## Pt2VS6 (R-3, no. 148), ↑↓↑↓ spin stacking of (10-11) planes
PBEsol+SOC results
total magnetic moment per atom: 0.0 Bohr magnetons per atom

## Fe2Sr3O4Br2 (I4/mmm, no. 139), keeping the Sr3Fe2O4Cl2 lattice
DFT-r2SCAN results
total magnetic moment per atom: 0.7 Bohr magnetons per atom

## NiCoFe2Ge8 (Immm, no. 71), (010) biaxial strain, ε = +1.6%
DFT (LDA) results
total magnetic moment per atom: 0.1 Bohr magnetons per atom

## CrGaF6 (P-3)
vdW-DF2 results
total magnetic moment per atom: 0.4 Bohr magnetons per atom